DFT results

compound  case  theory  remark  transition-state destabilisation relative to the clean surface, both energies referenced to the gas (positive = less stable) [eV]
reaction Ru(EtCp)(dmpd)* → Ru(cyclo[C(CHCH3)CHCHCHCH])(dmpd)* + H* on Ru(0001) precovered with 5.0 H per nm²  1.59 nm² cell, dmpd: 2,4-dimethylpentadienyl  RPBE//rev-vdW-DF2  the search may have missed a lower arrangement of the layer  0.11